| Compound | System | Functional | Remark | NQCC C_Q for ¹⁷O [MHz] |
|---|---|---|---|---|
| a-InGaZnO4 (cooling rate 270 K/ps) | O atom (bonded to 1 In, 1 Ga and 1 Zn at 1.83 to 2.18 Å), no defects, quench #7 | HSE06 on r2SCAN geometries | such values missed their lab check; a learned potential made the glass | -3.84 |